Computed values

Calculations on a surface Mo atom (bonded to 10 Mo, and to I of the adsorbate; level with the adsorbate-free surface's top heavy atom; one of 9 alike) beside reacted SiI4 (split into Si (on Mo) and 4 × I (on Mo)) on bare Mo(110) surface (θ = 0.89 nm⁻²) with r2SCAN ΔSCF on r2SCAN+rVV10 geometries (remark: its lab check passed, but had no case like this; other products may be lower) yield an E_B(Mo 3d5/2) (E_F = 0, calibrated to one experimental line) of 227.71 eV, a Mo 3d5/2 core-level shift with respect to the substrate line of -0.19 eV, a Mo 3d5/2 BE shift from the substrate line (initial-state part only) of -0.10 eV and a screening component of the substrate-referenced molybdenum 3d5/2 binding-energy shift of -0.09 eV.